Computed values

Ga on Si's site near the interface of SiO2 on the polar faces of GaN, 2.0 Å into the amorphous SiO2 from interface 2, the N face, (000-1), of GaN against SiO2, at a site bonded to 1 N + 3 O, Fermi level at the VBM of GaN, against α-Ga and Si by HISS (remark: one site in one model; a hybrid's energy for a metal is a doubtful reference; not checked against measurements) -> defect formation energy E_f for q = +1 3.66 eV, defect formation energy E_f for q = 0 4.12 eV, defect formation energy E_f for q = -1 5.74 eV
an extra Ar atom in amorphous WSi2, mean over cells, without zero-point energy by r²SCAN (remark: not checked against measurements; a cell of the glass isn't fully settled; the settled glass's own saddles weren't calculated, which makes the barrier unsure; the chain of hops may not join up in DFT; for H in metallic glasses such barriers are mostly above the measured ones; a learned potential made the glass) -> solution energy plus diffusion barrier per atom, from Ar gas 9.09 eV
sinoite (disilicon dinitride oxide), C_N-P_Si complex, charge -1, spin 1/2, about C1 symmetry, nucleus: O with 2 Si at 1.60 to 1.62 Å, 3.87 Å from the atom with the most spin by HSE06 (remark: this charge is never the stable one) -> principal component of A(¹⁷O) with the smallest absolute value -5.96 MHz, principal component of A(¹⁷O) with the second-largest magnitude -6.26 MHz, ¹⁷O principal hyperfine coupling constant (largest in magnitude) -7.86 MHz, core-polarization contribution to the ¹⁷O isotropic hyperfine coupling constant 0.27 MHz
amorphous SiO_x network with stoichiometry x = 1.5 (represented by Si44O66), one NH3 molecule by transition-state theory on r²SCAN on r²SCAN+rVV10 geometries (remark: not checked against measurements; the glass is a bond-switching model; may hold only below about 10^3 Pa; for the intact gas, which may also react with the glass; uncertain by an order of magnitude or more; a real film may be far more permeable; in some cells a lower path may be missing, or the gas only turns or shifts at the saddle, or one of the path's saddles is unconfirmed, so the barrier may be too low) -> log10 of the permeability coefficient in mol/(m·s·Pa) at infinite dilution and 25 °C, median over 5 simulation cells -33.5
RhCl(CO)2(a) → RhCl(CO)(a) + CO(a) on hydrogen-precovered rhodium (211) at 11.2 H nm⁻², surface cell area 1.07 nm² by rev-vdW-DF2 (remark: this method missed its lab check on clean surfaces' barriers; the barrier may be too high, as the path starts above the reactants' lowest state; any barrier to entering the layer is left out) -> transition-state energy referenced to the vapour-phase reactant -3.49 eV
aqueous reaction in which ClO⁻ oxidizes the silicon–silicon bond of Si(OH)F-Si on an edge of the hydrogen-capped ten-silicon cage representing the silicon (100) face, explicit solvation by 3 extra waters, 1 molar etchant, oxidation in more than one elementary step by LC-ωPBE-D3(BJ)/SMD//B3LYP-D4 (remark: this method missed its lab check; rough, as its top isn't a saddle; only the oxidant's O transfer was searched, and its Cl transfer may be much faster) -> effective activation Gibbs energy at 25 °C (maximum rise above the lowest preceding minimum, reactants included) 38.2 kJ mol⁻¹, log₁₀(k_TST/s⁻¹) per bond (25 °C, [etchant] = 1 M) 6.1
TiSi (titanium monosilicide) (No. 62), O atoms dispersed at random in the lattice interstices, 12.0 defects per 100 lattice sites by PBEsol (remark: a cell changed shape, which a film might not allow) -> r.m.s. atomic displacement √⟨u²⟩ relative to the lattice sites 0.19 Å, largest principal strain against the perfect crystal at equal volume, in any cell, uncertain by up to 2 points 5.3 %, average number of Si neighbors per interstitial atom 1, average number of Ti neighbors per interstitial atom 3
In2O3 (Ia-3) with Re on 3.12% of the In sites (9.5×10²⁰ cm⁻³), periodic array of neutral dopants, site beside 6 O, at the undoped r2SCAN lattice, site symmetry -3, no spin-orbit coupling by r²SCAN (remark: not checked against measurements) -> Re character of the CBM 4.3 %, conduction-band-edge spin splitting ΔE_c (minority − majority) -0.017 eV
polar orthorhombic hafnium oxide (No. 29), C_O-Sc_Hf complex, charge 0, spin 1/2, on the O site with 3 Hf at a mean 2.10 Å, about C1 symmetry, nucleus: Hf with 6 O at 2.09 to 2.36 Å and 1 C at 2.21 Å, 2.21 Å from the atom with the most spin by PBEsol on HSE06 geometries (remark: this charge is never the stable one; the electron may be partly the host's own; the isotropic part lacks core polarization) -> ¹⁷⁷Hf isotropic hyperfine parameter a_iso 66.3 MHz, ¹⁷⁷Hf dipolar HFC A_dip (A∥ = A_iso + 2A_dip) 9.42 MHz
Si on Ge's site in free-standing monolayer GeS (puckered) by r²SCAN+rVV10 + spin-orbit coupling (remark: such values missed their lab check) -> (1+/2+) CTL above the VBM -1.08 eV, (1+/2+) CTL below the CBM 3.04 eV, ε(+2/+1) vs. vacuum -6.42 eV, (0/1+) CTL above the VBM -0.06 eV, (0/1+) CTL below the CBM 2.01 eV, ε(+1/0) vs. vacuum -5.39 eV
Ge on Ga's site with added H near the interface of Al2O3 on GaN(0001), 3.5 Å deep in GaN, interface 1, Ga-face (0001) GaN/Al2O3 by HSE06 (remark: one site in one model; a metastable level; this method missed its lab check) -> E(+1/0) − E_V, with E_V of GaN 1.57 eV
TaN (tantalum nitride) (No. 189), migration of the tin interstitial by RPBE on r²SCAN geometries (remark: not checked against measurements; may not be converged with the cell's size) -> solution energy at the highest saddle point, relative to bulk Sn 14.24 eV
Cu(dmap)2 adsorbed on Al-terminated θ-CuAl2(001), dmap: 1-dimethylamino-2-propoxide by rev-vdW-DF2 (remark: a bond is so stretched that an adsorbate may be little more than its pieces) -> zero-point energy change on adsorption (ΔZPE) 0.05 eV, work function shift on adsorption at 1 adsorbate per 1.83 nm² -1.30 eV
diamond(100)-(2×1), with one H on each dimer atom, after replacing 4.0 H per nm² by Br, 1.01 nm² cell by r²SCAN+rVV10 -> initial mean Bader charge of surface C later bonded to 1 added Br 0.01 e, q_C from Bader analysis, averaged over surface C with 1 bonded added Br, after modification -0.02 e, initial mean bond distance to back-bonded C neighbors, intact bonds, for surface C that takes up 1 added Br 1.566 Å, post-modification average C–C back-bond distance (unbroken bonds) at surface C sites with 1 added Br 1.561 Å
regular near-interface Si–Si bond in SiO2/Si(001) model 2, 1.9 Å into the Si from interface 1, total charge 0, reaction: Si-Si + NH3 → Si-NH2 + H-Si by HISS (remark: one path at one site in one model; an end point may not be fully relaxed; more than one step, with one saddle converged; not checked against measurements) -> E_TS − E(site⁰) − E(NH3, gas) 2.25 eV
non-crystalline Ga-Zn oxide of metal composition Ga:Zn = 1:1, O atom (bonded to 2 Ga and 1 Zn; to 2 Ga and 2 Zn without the defect; 2.70 Å from the defect) at an O vacancy (charge +2; the missing O was bonded to 2 Ga and 1 Zn; nearest metals Ga at 2.0 Å, Ga at 2.4 Å, Zn at 2.7 Å, Ga at 3.5 Å and Ga at 3.7 Å) by r²SCAN (remark: such values missed their lab check; a learned potential made the glass) -> NQCC C_Q for ¹⁷O 5.01 MHz, quadrupole asymmetry parameter η 0.80
gas-phase dissociative ionization e⁻ + Mg(NHMe)(NEtMe) → Mg(NEtMe)⁺ (rearranged) + NHMe + 2 e⁻ by r²SCAN-D4//ωB97X-D3(BJ) (remark: not checked against measurements) -> thermochemical threshold E_th(0 K) 9.57 eV
amorphous In-Ga oxide (In:Ga = 1:1), In atom (with a share of the trapped electrons; neighbours O at 2.12, 2.15, 2.21 and 2.33 Å; nearest metal Ga at 2.63 Å; 1.85 Å from the defect) at an O vacancy (charge 0; the missing O was bonded to 1 In and 2 Ga; nearest metals Ga at 1.4 Å, In at 1.9 Å, Ga at 2.2 Å, In at 3.6 Å and Ga at 3.7 Å) by LAK ΔSCF on r²SCAN geometries (remark: not checked against measurements; a learned potential made the glass) -> In 3d chemical shift in binding energy, referenced to the average of all In sites in the defect-free film -0.42 eV
orthorhombic antipolar polymorph of ZrO2 with Pbca symmetry, in-plane cell vectors of the polar phase's (011) plane scaled by -2% biaxial strain, own orientation of lowest energy by r²SCAN (remark: not checked against measurements) -> shortest cell edge in the pseudocubic setting 5.050 Å, intermediate pseudocubic lattice constant 5.088 Å, longest pseudocubic axis 5.180 Å
amorphous In-Ga oxide (In:Ga = 3:1), In atom (bonded to 6 O; 3.49 Å from the defect) at an O vacancy (charge 0; the missing O was bonded to 2 In and 1 Ga; nearest metals In at 1.9 Å, In at 2.1 Å, Ga at 2.1 Å, In at 3.4 Å and In at 3.5 Å) by r²SCAN (remark: such values missed their lab check, which had only other elements; a learned potential made the glass; it may ionize in a larger cell; the sign means little, as η is near 1) -> ¹¹⁵In NMR quadrupolar coupling parameter C_Q 173 MHz, quadrupole asymmetry parameter η 0.96
non-crystalline In2O3, O atom (bonded to 4 In; to 3 In without the defect; 3.33 Å from the defect) at an O vacancy (charge +2; the missing O was bonded to 3 In; nearest metals In at 2.2 Å, In at 2.3 Å, In at 2.4 Å, In at 3.1 Å and In at 3.2 Å) by r²SCAN (remark: not checked against measurements; a learned potential made the glass; without the cell's charged background, about 0.2 eV higher per unit of positive charge; with the core hole its sign may differ) -> O 1s binding energy shift in the initial-state approximation, relative to the O mean in the pristine film 0.16 eV, initial-state chemical shift of the O 1s XPS binding energy from the same atom's defect-free value 0.13 eV
amorphous SiO2 slab bearing 4.1 OH per square nanometer of surface, band of the O-H stretch of hydrogen-bonded OH bonded to Si (one mode per cell) at the reacting site before the step O-H* + O-Hf(OMe)3* → (O)2Hf(OMe)2* + MeOH (earlier: Hf(OMe)4 monomer binds at O-H and loses OMe as MeOH), cell area 1.5 nm² by r²SCAN+rVV10 (remark: such values missed their lab check in r2SCAN+rVV10; one small patch, and a learned potential made the glass; rough for a hydrogen-bonded group) -> Morse-corrected vibrational frequency 3030 1/cm
bilayer of α-In2Se3-type Ga2Te3 (fourfold side up) on α-In2Se3-type Ga2Te3 (fourfold side down) sliding from AbBcA BcAaB to AbBcA CaBbC stacking, bottom-up stacking notation, uppercase anions by r²SCAN+rVV10 (remark: not checked against measurements; a layer's own planes slip at some shifts, so it may keep its form only by symmetry) -> cell parameter a (kept at the isolated-layer value) 4.093 Å, interlayer binding energy (in AbBcA BcAaB stacking) 18.25 meV/Å²
Ga:ZrO2 in the antipolar Pbca phase, 6.25 cation% Ga, with compensating V_O on 1.56% of O sites, -2% biaxial strain relative to the polar phase's (001) plane, lowest-energy orientation for this phase, one Zr30Ga2O63 SQS cell by LDA (remark: not checked against measurements) -> shortest cell edge in the pseudocubic setting 4.907 Å, intermediate pseudocubic lattice constant 5.093 Å, longest pseudocubic axis 5.199 Å